First-principles data

## Pd2In [C2/m]
DFT (r2SCAN) results
near-Fermi-level density of states (DOS, window half-width ≈ 0.2 eV): 0.276 states/eV per atom

## monoclinic ordered Sn₀.₂₅Si₀.₇₅Se₂ [C2, No. 5]
MACE-MPA-0 (machine-learned potential) results
Debye temperature from elastic constants: 186.5 K

## Ge8SSe3Te4 [Pm], neutral Te-on-Se antisite (site 2 of 3), 32-atom cell
rVV10 results
computed largest energy gap near the Fermi level: 0.654 eV
computed energy separation between the highest filled and lowest empty states: 0.654 eV

## spinel Mg₂VO₄, Ni_V defect, 1/4 substitution
hybrid DFT (HSE06) results
remark: doubtful: the result may owe much to the strain of another method's geometry
near-Fermi-level density of states (DOS, window half-width ≈ 0.4 eV): 0.040 states/eV per atom

## tetragonal Nb₅Pd₄Au(101) slab [P4/mmm, No. 123], slab thickness = 11.1 Å
GAM results
remark: doubtful: it includes the strain energy of another functional's geometry
surface energy: 2.29 J m-2

## cubic HfFeZn₄ [F4̄3m, No. 216], Ti_Hf defect, 1/4 substitution
PET-OMat-S (machine-learned potential) results
ΔE_sub: 0.27 eV

## MgYPt6 [P4/mmm], neutral Pt-on-Y antisite, 32-atom cell
DFT (r2SCAN) results
average outward relaxation of the first-neighbor shell around the defect: -0.068 Å
maximum atomic displacement in the host lattice: 0.071 Å

## Ag2TeS2Se [Cmc21], (010) surface, 8.4 Å film
DFT (r2SCAN) results
electron affinity χ: 4.12 eV

## triclinic La₂ScFeO₆ [P1̄, No. 2], neutral V_O defect (site 2 of 3), 30-atom cell, chemical potentials of the pure elements
hybrid DFT (HSE06) results
remark: not the ground state; doubtful: it includes the strain energy of another functional's geometry
E_form: 5.21 eV

## hexagonal FrZnBi [P6̄m2, No. 187]
DFT (PBEsol) results
remark: without LO-TO splitting
maximum zone-center phonon frequency (no LO-TO splitting): 160 cm⁻¹

## fergusonite gadolinium niobate, Ag_Nb defect, 1/4 substitution
CAM-B3LYP results
computed energy separation between the highest filled and lowest empty states: 4.871 eV
net spin magnetic moment per cell: 28 μB
maximum local spin moment: 6.845 μB

## tetragonal dititanium carbide [I4₁/amd, No. 141], Ru_Ti defect, 1/16 substitution
hybrid DFT (HSE06) results
remark: doubtful: it includes the strain energy of another functional's geometry
ΔE_sub: 1.63 eV

## cubic MgIrRhAl [F4̄3m, No. 216]
r2SCAN+SOC results
near-Fermi-level density of states (DOS, window half-width ≈ 0.2 eV): 0.255 states/eV per atom
⟨vF⟩: 9.315 10⁵ m/s

## tetragonal Y₂CuGa [P4/mmm, No. 123], Hg_Ga defect, 1/8 substitution
DFT (r2SCAN) results
ΔE_sub: 0.27 eV

## hexagonal Y₃RhAl₃Ge₂ [P6̄2m, No. 189]
DFT (PBEsol) results
volume: 19.2 A^3/atom

## Ti2TaVO8 [Imm2]
DFT (r2SCAN) results
net spin moment: 0.17 μB/atom